compound & symmetry & case & method & remark & result \\
\hline
monoclinic Au$_{3}$Pt & No. 12 & +2.4% biaxial strain in the (001) plane, other dimensions held & r2SCAN+SOC & - & average band velocity magnitude at E$_{F}$ 7.034 10⁵ m/s \\
Pd3Cd & Pm-3m & - & vdW-DF3-opt1 & doubtful & average band velocity magnitude at E$_{F}$ 3.363 10⁵ m/s \\
MgPt2Zn & P4/mmm & - & DFT (PBEsol) & doubtful & average band velocity magnitude at E$_{F}$ 8.231 10⁵ m/s \\
tetragonal Mg$_{2}$NiZn & No. 123 & - & WC & doubtful & average band velocity magnitude at E$_{F}$ 7.684 10⁵ m/s \\
orthorhombic Hf$_{2}$NTa & No. 65 & on the lattice of Hf2ZrN & OFR2 & doubtful & average band velocity magnitude at E$_{F}$ 3.722 10⁵ m/s \\
ω-Ti & - & +2.4% uniaxial strain along [1-100], other dimensions held & rSCAN & - & average band velocity magnitude at E$_{F}$ 2.055 10⁵ m/s \\
PtB & P4/nmm & - & HSEsol & doubtful: the k-mesh, or the interpolation on it, may be too coarse & average band velocity magnitude at E$_{F}$ 4.963 10⁵ m/s \\
tetragonal GeIn$_{3}$ & No. 139 & - & BEEF-vdW & - & average band velocity magnitude at E$_{F}$ 9.871 10⁵ m/s \\
tetragonal ordered PdIn$_{0.5}$Al$_{0.5}$ & No. 123 & - & HISS & doubtful & average band velocity magnitude at E$_{F}$ 10.41 10⁵ m/s \\
cubic HfNi$_{3}$ & No. 221 & on the lattice of HfIr3 & optB88-vdW & - & average band velocity magnitude at E$_{F}$ 1.508 10⁵ m/s; largest on-site spin moment 0.000 μ_B \\
W2IrRh & Cmmm & - & DFT (PBEsol) & doubtful & average band velocity magnitude at E$_{F}$ 6.775 10⁵ m/s \\
TaAgCo2 & P4/mmm & - & DFT (r2SCAN) & doubtful & average band velocity magnitude at E$_{F}$ 2.698 10⁵ m/s \\
Cd2Zn & C2/m & - & DFT (PBEsol) & doubtful & average band velocity magnitude at E$_{F}$ 13.06 10⁵ m/s \\
tetragonal CaCuLa$_{2}$ & No. 123 & - & DFT (LDA) & doubtful & average band velocity magnitude at E$_{F}$ 2.338 10⁵ m/s \\
tetragonal Ga$_{2}$InSn & No. 123 & - & DFT (PBEsol) & doubtful & average band velocity magnitude at E$_{F}$ 11.05 10⁵ m/s \\
Ni2CuGa & P4/mmm & on the lattice of Pt2CuGa & LDA (VWN) & doubtful & average band velocity magnitude at E$_{F}$ 3.159 10⁵ m/s \\